| Formula | System | Method | Remark | Overall reaction energy per atom removed [eV] |
|---|---|---|---|---|
| fluorinated α-Al2O3(0001), with 10.2 F per nm² | reaction Al* + 3 F* + 2 C2H6(g) → Al vacancy + AlF(C2H5)2(g) + 2 HF(g) at a top Al atom (originally bonded to 3 F and 3 O), in a rebuilt form of the surface, 1.37 nm² cell | HSE06-D3(BJ)//r²SCAN+rVV10 | r2SCAN+rVV10 missed its lab check on which materials etch; the starting site has a lower form; the surface has many rebuilt forms, and lower ones may exist | 8.28 |
| α-AlF3(01-12) at its fivefold site | reaction Al* + 3 F* + 2 H2(g) → Al vacancy + AlH2F(g) + 2 HF(g) at a top Al atom (originally bonded to 5 F), 1.92 nm² cell | rev-vdW-DF2//r²SCAN+rVV10 | r2SCAN+rVV10 missed its lab check on which materials etch | 8.04 |
| β-ZrF4(100) | reaction Zr* + 4 F* + 2 HCOOH(g) → Zr vacancy + ZrF2(HCOO)2(g) + 2 HF(g) at a top Zr atom (originally bonded to 6 F), 1.54 nm² cell | HSE06-D3(BJ)//r²SCAN+rVV10 | r2SCAN+rVV10 missed its lab check on which materials etch | 3.53 |